{"compound": "Ac2Ni2Se", "space_group": "R-3m", "method": "r2SCAN+rVV10", "mean Bader basin volume (Ac) [Å³]": 26.2, "mean Bader basin volume (Ni) [Å³]": 19.4, "mean Bader basin volume (Se) [Å³]": 34.3}
{"compound": "perovskite BiInO3", "space_group": "Pna21", "method": "r2SCAN shifted to the HSE06 gap", "refractive index at long wavelengths": 2.27, "electronic permittivity": 5.14, "refractive index at 589 nm": 2.35, "birefringence at long wavelengths": 0.062, "birefringence at 589 nm": 0.070, "Abbe number": 20}
{"compound": "beta-SrCN2", "space_group": "R-3m", "method": "r2SCAN meta-GGA", "formation energy [eV/atom]": -1.0, "measured": "SrCN2 (phase not stated): formation enthalpy = -72.5 kcal/mol (298 K)"}
{"compound": "Mn2Ni9Sn", "space_group": "P4/mmm", "method": "r2SCAN meta-GGA", "calculated band gap [eV]": 0.0}
{"compound": "RbBi(SO4)2", "space_group": "R-3", "method": "r2SCAN meta-GGA", "mean Bader charge (Rb) [e]": 0.92, "mean Bader charge (Bi) [e]": 2.20, "mean Bader charge (S) [e]": 4.06, "mean Bader charge (O) [e]": -1.40}
{"compound": "Sc2Ni2Ag", "space_group": "P4/mbm", "method": "r2SCAN meta-GGA", "unscreened plasma energy of free electrons [eV]": 4.09, "least unscreened plasma energy over polarisations [eV]": 3.98, "lowest plasmon [eV]": 12.02, "plasmonic quality −ε1/ε2 at 633 nm": 0.23, "sunlight absorbed by an opaque piece [%]": 38, "daylight through a 10 nm film [%]": 28}
{"compound": "C14H16N6O4", "space_group": "P21", "method": "r2SCAN+rVV10", "mean Bader basin volume (C) [Å³]": 8.5, "mean Bader basin volume (H) [Å³]": 6.5, "mean Bader basin volume (O) [Å³]": 13.7, "mean Bader basin volume (N) [Å³]": 13.7}
{"compound": "Nb2RhPt6", "space_group": "C2/m", "method": "r2SCAN meta-GGA", "absorption of a small sphere in water (400 to 700 nm) [μm²/μm³]": 8.2, "absorption of a small sphere in water (700 to 1350 nm) [μm²/μm³]": 2.9}
{"compound": "Cs4PrAc3S8", "space_group": "R-3m", "method": "r2SCAN+rVV10", "formation energy [eV/atom]": -2.2}
{"compound": "Hf4CuGaC2", "space_group": "P-6m2", "method": "r2SCAN meta-GGA", "quadrupole coupling size (Ga) [MHz]": 68.1, "highest NQR line (Ga) [MHz]": 34.0, "field gradient Vzz (C) [×10²¹ V/m²]": 0.21, "field gradient's asymmetry (C)": 0.00}
{"compound": "UBrClF", "space_group": "R3m", "method": "r2SCAN+rVV10", "sizes of spin moments (with spin-orbit coupling, U) [μB]": 2.38}
{"compound": "ZrTiMo", "space_group": "Imma", "method": "r2SCAN meta-GGA", "interband ε2 (0.5 eV)": 110, "interband ε2 (0.75 eV)": 64, "interband ε2 (1 eV)": 39, "interband ε2 (1.25 eV)": 41, "interband ε2 (1.5 eV)": 31, "interband ε2 (2 eV)": 33}
{"compound": "Hf2TiNiPd3As4", "space_group": "Pm", "method": "r2SCAN meta-GGA", "mean Bader charge (Hf) [e]": 1.75, "mean Bader charge (Ti) [e]": 1.44, "mean Bader charge (Ni) [e]": -0.14, "mean Bader charge (Pd) [e]": -0.46, "mean Bader charge (As) [e]": -0.85}
{"compound": "Ce3CmV4O16", "space_group": "C222", "method": "r2SCAN+U", "electrons per atom (filled shells, Ce 5d)": 1.1, "band centre from the valence band top (filled shells, Ce 5d) [eV]": -5.42, "electrons per atom (filled shells, Ce 4f)": 1.2, "band centre from the valence band top (filled shells, Ce 4f) [eV]": -0.44, "electrons per atom (filled shells, Cm 6d)": 1.1, "band centre from the valence band top (filled shells, Cm 6d) [eV]": -5.44}
{"compound": "Sr6Co(CN2)2N3", "space_group": "P21212", "method": "r2SCAN meta-GGA", "mean Bader basin volume (Sr) [Å³]": 18.5, "mean Bader basin volume (Co) [Å³]": 21.9, "mean Bader basin volume (C) [Å³]": 6.3, "mean Bader basin volume (N) [Å³]": 18.9}
{"compound": "CuAl2Cr3S8", "space_group": "R3m", "method": "r2SCAN meta-GGA", "electron density of states mass [m_e]": 1.6, "effective density of conduction states at 300 K [per cm³]": 5.3e+19, "distance to the next conduction band of its spin [eV]": 0.05, "hole mass [m_e]": 1.9, "hole density of states mass [m_e]": 2.8, "effective density of valence states at 300 K [per cm³]": 1.2e+20}
{"compound": "MgAu2(SO4)4", "space_group": "Fdd2", "method": "r2SCAN + spin-orbit coupling", "r2SCAN gap with the coupling [eV]": 2.34}
{"compound": "BaNbRhAs2", "space_group": "I-4m2", "method": "r2SCAN meta-GGA", "field gradient Vzz (Ba) [×10²¹ V/m²]": -8.76, "field gradient's asymmetry (Ba)": 0.00, "quadrupole coupling size (Ba) [MHz]": 50.0, "highest NQR line (Ba) [MHz]": 25.0, "field gradient Vzz (Nb) [×10²¹ V/m²]": 7.15, "field gradient's asymmetry (Nb)": 0.00}
{"compound": "K4InI5", "space_group": "R-3m", "method": "r2SCAN+rVV10", "field gradient Vzz (In) [×10²¹ V/m²]": 0.105, "field gradient's asymmetry (In)": 0.00, "quadrupole coupling size (In) [MHz]": 1.97, "highest NQR line (In) [MHz]": 0.328}
{"compound": "TbCo2Si2", "space_group": "I4/mmm", "method": "r2SCAN meta-GGA", "colour CIELAB (L*)": 71, "colour CIELAB (a*)": 5, "colour CIELAB (b*)": 1, "colour CIELAB (C*)": 5}
{"compound": "Sc6Mg2N", "space_group": "Fm-3m", "method": "r2SCAN meta-GGA", "nearest neighbours (Sc–N) [Å]": 2.21, "nearest neighbours (Sc–Mg) [Å]": 3.23}
{"compound": "Sr3Cu2Sn4", "space_group": "C2/m", "method": "r2SCAN meta-GGA", "shear modulus [GPa]": 27.3, "Young's modulus [GPa]": 68.3, "Poisson ratio": 0.25, "density [g/cm³]": 5.53, "hydrostatic bulk modulus [GPa]": 43.4, "universal anisotropy index": 0.37}
{"compound": "Cs2Au3H6", "space_group": "C2/m", "method": "r2SCAN meta-GGA", "permittivity at 633 nm (ε1)": 3.4, "permittivity at 633 nm (ε2)": 1.0}
{"compound": "Ta2PdSe4S2", "space_group": "C2/m", "method": "r2SCAN+rVV10", "volume [Å³/atom]": 22}
{"compound": "La2Al2Sn", "space_group": "Cmcm", "method": "r2SCAN meta-GGA", "states at the Fermi level [per eV per atom]": 0.43}
{"compound": "MoMnB2", "space_group": "Amm2", "method": "r2SCAN meta-GGA", "elastic constant (C11) [GPa]": 509, "elastic constant (C12) [GPa]": 115, "elastic constant (C13) [GPa]": 141, "elastic constant (C22) [GPa]": 467, "elastic constant (C23) [GPa]": 155, "elastic constant (C33) [GPa]": 503}
{"compound": "Ti6Rh5Cu", "space_group": "Immm", "method": "r2SCAN meta-GGA", "states at the Fermi level per eV per atom of its element (Ti 3d)": 1.30, "states at the Fermi level per eV per atom of its element (Rh 4d)": 0.48, "states at the Fermi level per eV per atom of its element (Cu 3d)": 0.14}
{"compound": "Sr2PdRhO6", "space_group": "C2/m", "method": "r2SCAN shifted to the HSE06 gap", "refractive index at 589 nm (at 25° from c)": 3.94, "refractive index at 589 nm (at 25° from b)": 4.20, "refractive index at 589 nm (nearly perpendicular to the bc plane)": 4.46}
{"compound": "Y2Ni3Ge2", "space_group": "C2/m", "method": "r2SCAN meta-GGA", "elastic constant (C46) [GPa]": -5.4}
{"compound": "sarcopside-type Co3(PO4)2", "space_group": "P21/c", "method": "r2SCAN+U", "electron effective mass [m_e]": 16.00}
{"compound": "C20H22O6", "space_group": "C2", "method": "r2SCAN+rVV10", "electron mass (along b) [m_e]": 1.0, "electron mass (at 4° from c) [m_e]": 2.1, "electron mass (at 4° from the normal to the bc plane) [m_e]": 6.9}
{"compound": "BaAu3Zn2", "space_group": "Cmcm", "method": "r2SCAN meta-GGA", "plasma frequency [eV]": 3.75, "rms Fermi velocity [×10⁵ m/s]": 5.75, "resistivity times mean free path [×10⁻¹⁶ Ω m²]": 22.0, "lowest plasma frequency [eV]": 3.00, "highest plasma frequency [eV]": 4.30, "resistivity times mean free path along best axis [×10⁻¹⁶ Ω m²]": 17.7}